Calculated properties

[the study of adsorption in BEEF-vdW (on RPBE's structures)] orthorhombic IrCu3 (Pnma, No. 62), (010) slab, slab: large: standard deviation σ_BEEF of the binding energy of adsorbed H2O = 0.18 eV, standard deviation σ_BEEF of the binding energy of adsorbed NH3 = 0.20 eV, BEEF-vdW ensemble standard deviation of E_ads(H2O) − E_ads(NH3) = 0.05 eV